(102) TiMo<sub>2</sub>Mn<sub>2</sub>Ru<sub>4</sub>Zn<sub>2</sub>Sb surface (I4/mmm) / r2SCAN / work function φ 4.25 eV
AgGaSiO<sub>5</sub> (Pc) / r2SCAN / calculated density 4.02 g cm⁻³ / energy above the convex hull of competing phases 85 meV/atom / energy of cohesion 4.84 eV atom⁻¹
Y<sub>2</sub>MoO<sub>5</sub>(O<sub>2</sub>) (P2/c) / r²SCAN+rVV10 / calculated density 5.10 g cm⁻³ / energy above the convex hull of competing phases 102 meV/atom / energy of cohesion 6.30 eV atom⁻¹
barium dimolybdate (P-1) / r2SCAN / calculated density 4.77 g cm⁻³ / energy above the convex hull of competing phases 14 meV/atom / energy of cohesion 5.79 eV atom⁻¹
InPaO<sub>4</sub> (P2<sub>1</sub>2<sub>1</sub>2) / r2SCAN / modulus of rigidity (G) 42 GPa / elastic modulus 110 GPa
ZnSnSb2 (R3m), (0001) surface / r²SCAN+rVV10 / surface energy σ 0.37 J/m^2
CaCu3MnTc3O12 (R-3) / r²SCAN+U+rVV10 / V/N 10.2 Å³ per atom
(0001) Ba<sub>4</sub>TiIr<sub>2</sub>O<sub>12</sub> surface (R-3m) / r2SCAN / ionization potential (IP) 4.22 eV
LiCd<sub>2</sub>InTe<sub>4</sub> (I-4) / a photovoltaic cell's simulation (drift-diffusion, with HSE06's gap and AMSET on r²SCAN's bands) / η<sub>cell</sub> under lamp irradiation 23.5 % / J–V curve fill factor under lamp irradiation 75 % / short-circuit current per unit incident power under lamp illumination 458 mA/W / open-circuit voltage under lamp illumination 0.68 V
CaMn<sub>3</sub>Ge (I4/mmm) / r2SCAN / V/N 19.0 Å³ per atom
Co<sub>3</sub>NiCu<sub>6</sub> (R3m) / PBEsol+DMFT at 600 K with a fixed double counting, paramagnetic / charge gap of the paramagnetic DMFT solution 0.0 eV / DMFT mass enhancement 2.20 / DMFT Sommerfeld coefficient C<sub>el</sub>/T per formula unit 70.2 mJ/(mol K²) / largest equal-time local moment ⟨m_z²⟩^(1/2) from dynamical mean-field theory (DMFT) 1.66 Bohr magnetons / largest long-time local moment (z component, paramagnetic DMFT) 0.90 Bohr magnetons
(001) YMgCu<sub>4</sub> surface (Cmmm) / r2SCAN / surface energy σ 1.32 J/m^2
LaHfO (P2<sub>1</sub>/m) / r2SCAN / heat of formation -2.01 eV atom⁻¹
ordered Mg<sub>0.25</sub>Cd<sub>0.5</sub>Zn<sub>0.25</sub>Te (I-4) / HSEsol / computed VBM–CBM gap 2.07 eV
LiMnN (P4/nmm) / r2SCAN / heat of formation -0.54 eV atom⁻¹
ordered Sr<sub>0.5</sub>Ca<sub>0.5</sub>Cl<sub>2</sub>F<sub>8</sub> (P422) / r²SCAN+rVV10 / net spin moment 0.00 μB/atom